Computed values

Compound	Case	Method	Remark	BE(Zn 2p3/2) relative to E_vac of the surface prior to adsorption (single-line experimental calibration) [eV]
hydroxylated wurtzite ZnO(0001) (5.6 bridging OH/nm²)	surface Zn atom (bonded to 4 O; 1.3 Å below the adsorbate-free surface's top heavy atom; one of 2 alike) beside the adsorbed product of the step O-H* + InCp → O-In* + CpH, areal coverage of 0.92 per square nanometer	r2SCAN ΔSCF on r2SCAN+rVV10 geometries	its lab check passed, but had no case like this; the slab has an unscreened polarization field; the slab's own field lowers the top's lines by roughly 0.2 eV against the substrate's; its calibration, in a metal, may not carry over; the product may have lower forms	1024.43